First-principles data

Task: estimate the r²SCAN on HSE06 geometries result for a Nb-for-Si substitution in α-quartz silicon(IV) oxide (#154) (charge -1, spin 1, about C2 symmetry, nucleus: O with 1 Si at 1.58 Å and 1 Nb at 1.97 Å, 1.97 Å from the atom with the most spin, mean of 2 alike).
Answer: quadrupole coupling eQVzz/h of ¹⁷O -2.48 MHz and net spin on the atom (in its Voronoi cell) 0.083 electrons

Q: What does r²SCAN on HSE06 geometries give for interstitial Cu in monoclinic HfO2 (P21/c) (charge 0, spin 1/2, about C1 symmetry, nucleus: O with 1 Cu at 1.96 Å and 3 Hf at 2.11 to 2.16 Å, 1.96 Å from the atom with the most spin) (remark: this charge is never the stable one)?
A: The quadrupole coupling eQVzz/h of ¹⁷O is -2.04 MHz and the net spin on the atom (in its Voronoi cell) is 0.070 electrons.

Q: What does r²SCAN on HSE06 geometries give for Ge on Al's site in α-Al2O3 (R-3c) (charge -2, spin 1/2, about C3 symmetry, nucleus: O with 4 Al at 1.87 to 1.99 Å, 2.86 Å from the atom with the most spin, mean of 3 alike) (remark: this charge is never the stable one)?
A: The quadrupole coupling eQVzz/h of ¹⁷O is 2.35 MHz and the net spin on the atom (in its Voronoi cell) is 0.053 electrons.